Simulation summary

HSEsol gives K2PdS2 in Immm a calculated smallest valence-to-conduction band separation at the same k-point of 2.83 eV, a ρ_calc of 3.53 g/cm^3 and an E_compound − E_competing phases of -69 meV per atom.
PBE0 gives orthorhombic NaLi2AlF6 in Pna2_1 a calculated smallest valence-to-conduction band separation at the same k-point of 10.49 eV, a ρ_calc of 2.77 g/cm^3 and an E_compound − E_competing phases of 32 meV per atom.
HSE06 predicts that Ca2Zn2TiN4 in C2/m has a calculated smallest valence-to-conduction band separation at the same k-point of 1.69 eV.
HSE06 predicts that monoclinic Tl3Sb2O4F in Cm has a calculated smallest valence-to-conduction band separation at the same k-point of 2.85 eV.
r2SCAN+D4 predicts that SiI2 in R-3 has a calculated smallest valence-to-conduction band separation at the same k-point of 2.45 eV.
r2SCAN+U gives CaMn2O4 in Pbcm a calculated smallest valence-to-conduction band separation at the same k-point of 2.26 eV.
HSE06 predicts that γ-PdCl2 in P21/c has a calculated smallest valence-to-conduction band separation at the same k-point of 2.46 eV.
PBE predicts that orthorhombic Cu2AlBS4 in Pmn2_1 has a calculated smallest valence-to-conduction band separation at the same k-point of 1.60 eV.
HSEsol predicts that tetragonal CsKCdTe2 in I-4m2 has a calculated smallest valence-to-conduction band separation at the same k-point of 1.45 eV and a ρ_calc of 4.56 g/cm^3.
HSE06 gives AgIn3As2Te2 in P-4m2 a calculated smallest valence-to-conduction band separation at the same k-point of 0.42 eV.
HSE06 gives stannite copper zinc germanium sulfide a calculated smallest valence-to-conduction band separation at the same k-point of 1.68 eV. In experiments on Cu2ZnGeS4 (I-42m), the band gap is 2.25 eV (stannite, 300 K, direct).
r2SCAN+U+rVV10 gives monoclinic Cs2Cr2Cl5F in Cc a calculated smallest valence-to-conduction band separation at the same k-point of 1.58 eV.